Computed values

DFT (PBE) predicts that a Sb substitutional on Ge (site 4 of 4) in W5Ge4Si6 [#1] (substitution level 1/8) has a D(E) averaged from about 0.4 eV below to about 0.4 eV above EF of 0.200 states/eV per atom.
rSCAN predicts that Ga4As3Sb [Pmm2] has a hole effective mass (harmonic mean over directions) of 0.089 m_0.
DFT (r2SCAN) gives w-BN (10-10) [#186] (8.8 Å thick film) an average distance from each atom to its closest neighbor of 1.497 Å, a height difference between the highest and lowest nuclei in the film of 7.250 Å and a shortest interatomic contact of 1.390 Å.
PET-OMat-S (machine-learned potential) gives Hg2AsI (11-20) [#160] (8.9 Å thick film) a surface energy γ of 0.0 J m⁻².
DFT (r2SCAN) gives a Zr substitutional in Hf [#63] (doped with 12.5% zirconium and biaxially strained by +0.75% in the (10-10) plane) a D(E) averaged from about 0.4 eV below to about 0.4 eV above EF of 0.783 states/eV per atom.
DFT (PBEsol) gives the (010) surface of Co3Al4 [Cm] (6.8 Å film) an average distance from each atom to its closest neighbor of 2.354 Å, a height difference between the highest and lowest nuclei in the film of 5.630 Å and a shortest interatomic contact of 2.280 Å.
DFT (PBEsol) gives a Ge substitutional on Ga in AlGa2NAs2 [#119] (substitution level 1/10) an a-axis lattice constant of 3.753 Å, a c lattice constant of 15.77 Å, an average bond length at the dopant site (2 nearest neighbors) of 2.073 Å and a change in average atomic volume of 0.583 %.
AM05+U gives Cd4ZnMgO6 [#8] a hole effective mass (harmonic mean over directions) of 0.320 m_0.
DFT (PBE) predicts that the (100) surface of In2GaAl2Sb5 [Imm2] (4.5 Å film) has a calculated minimum direct band gap of 1.278 eV.
MACE-MPA-0 (machine-learned potential) gives BiSi2NbO8 [#119] a ΔHf of -2.4 eV atom⁻¹.
r²SCAN+D3(BJ) gives a sheet of δ-GaSe [P63mc] (4 layers) (remark: doubtful) a CBM effective mass of 0.15 m_0.
r²SCAN+rVV10 predicts that the (010) surface of WPSb [Cmc21] (18.1 Å film) (remark: doubtful: it includes the strain energy of another functional's geometry) has a surface energy γ of 1.3 J m⁻².
DFT (PBE) predicts that a Li substitutional on Be in quartz-type BeF2 [#152] (dopant: Li, 16.7%) has a calculated largest energy gap near the Fermi level of 7.470 eV and a calculated gap between the highest occupied and lowest unoccupied levels of 0.000 eV.
PBE+D3(BJ) gives a sheet of BiSb3Se2Te4 [#8] (2-layer-thick film) a CBM effective mass of 0.09 m_0.
DFT (r2SCAN) predicts that a vanadium substitutional on Ta in Ta2HfC3 [#12] (substitution level 1/10) has a D(E) averaged from about 0.4 eV below to about 0.4 eV above EF of 0.286 states/eV per atom.
hybrid DFT (HSE06) gives the (001) surface of Cu2S [P43212] (5.2 Å film) a calculated minimum direct band gap of 2.978 eV. In the lab, Cu2S (γ (chalcocite), P21/c) shows a smallest direct gap of 1.7 eV (film, 300 K, transmission and reflection).